Calculated properties

* Ga2AlAs2Sb (Cm), (010) surface, 4.2 Å film: GGA-PBE surface energy 0.44 J m-2
* calcite CaCO3 (R-3c), neutral O vacancy, 30-atom cell: DFT-LDA calculated largest energy gap near the Fermi level 3.121 eV, calculated ε(lowest unoccupied) − ε(highest occupied) 3.121 eV
* LiI (Fm-3m), (001) surface, 8.9 Å film: HSE06@PBE ionization energy 6.59 eV; vs observed: LiI (Fm-3m): ionisation energy = 7.3 eV (photoemission threshold)
* Hg3 Li4 Mg1 (No. 229): MACE-MPA-0 (machine-learned potential) compression modulus 28 GPa
* Al6 As3 P2 Sb1 (No. 8): r2SCAN meta-GGA separation of the closest pair of atoms 2.388 angstrom
* pilsenite (Bi₄Te₃), (11-20) face, 4.4 Å film: HSEsol calculated band gap 0.00 eV
* Cu1 S1 Sc1 Te1 (No. 25), Zr dopant on a Sc site, 1 in 8: r2SCAN meta-GGA (remark: doubtful: the moment doesn't fit the electron count, so bands are partly filled on this k-mesh) net μ_spin per cell 0.778 μB, highest spin moment of any atom 0.241 μB
* Fe4AlGaO8 (F-43m): PET-OMat-S (machine-learned potential) atomic volume 10.6 Å³/atom